When the reaction CH2N* → CH2* + N* on Mo(110) is calculated with harmonic transition-state theory on r2SCAN+rVV10//rev-vdW-DF2 (remark: the same calculation in rev-vdW-DF2 missed its lab check on barriers), the log10(kf/s⁻¹) at 200 °C is 3.9, the log10(kf/s⁻¹) at 300 °C is 5.6, the log10(kf/s⁻¹) at 400 °C is 6.7 and the log10 kb (s⁻¹ per site, unit coverages) at 300 °C is -2.9.
When the dissociation of adsorbed SiI2 into adsorbed SiI and I on Cu(111) is calculated with harmonic transition-state theory on optB88-vdW//rev-vdW-DF2 (remark: the same calculation in rev-vdW-DF2 missed its lab check on barriers; no saddle was found on the path), the log10(kf/s⁻¹) at 200 °C is 13.0, the log10(kf/s⁻¹) at 300 °C is 13.1, the log10(kf/s⁻¹) at 400 °C is 13.1, the log10 kb (s⁻¹ per site, unit coverages) at 300 °C is 9.5 and the reactive sticking coefficient at 300 °C (log10) is 0.0.